First-principles data

tetragonal CrNi4 [I4/m], (001) face, 3.4 Å thin film by r2SCAN+SOC => average DOS within approximately ±0.2 eV of the Fermi level 1.364 states/eV per atom, highest spin magnetic moment among all atomic sites 3.842 μB, highest atom-resolved orbital moment m_L in absolute value 0.060 μB